First-principles data

Within PBE, W2VN3 (space group Pmn21) is found to have a density of states within about 0.4 eV of the Fermi level of 0.520 states/eV per atom.